Computed values

With transition-state theory on ωB97M-V//r2SCAN+rVV10, we obtain for the reaction F* + aniline → NHPh* + HF on amorphous Al2O3 with 7.2 F per nm² (1.11 nm² cell, gas at 10 Pa) (remark: r2SCAN+rVV10 missed its lab check on sticking probabilities; includes a rearrangement of the surface; one patch of a glass that a learned potential made; the slab has a lower form) an Arrhenius activation energy Ea with the adsorbed state as initial state, T = 250 °C of 2.24 eV and a log10 of the first-order rate constant for reaction of the adsorbed species, in s⁻¹, at 250 °C of -8.6. With transition-state theory on r2SCAN+rVV10, we obtain for the reaction [C5H7O2]* + Hf(MeCp)2Me(OMe) → Me* + [C5H7O2]Hf(MeCp)2(OMe)* (Hf(MeCp)2Me(OMe) = methoxo(methyl)bis(methylcyclopentadienyl)hafnium) at a full inhibitor layer of acetylacetone (enol) (bound by Hacac + OH* → C5H7O2* + H2O; 3.3 per nm²) on a-HfO2 with an OH site density of 6.7 sites/nm² (1.19 nm² cell, gas at 10 Pa) (remark: not checked against measurements; an unconfirmed saddle; one patch of a glass that a learned potential made; with estimated vibrations) an Arrhenius activation energy Ea with the adsorbed state as initial state, T = 250 °C of 2.10 eV, a log10(A / s⁻¹) for the reaction from the adsorbed state at 250 °C of 10.8, a log10 of the first-order rate constant for reaction of the adsorbed species, in s⁻¹, at 250 °C of -9.4 and a log₁₀ of the forward reaction rate per surface site (s⁻¹) at 250 °C, back reaction ignored of -18.0.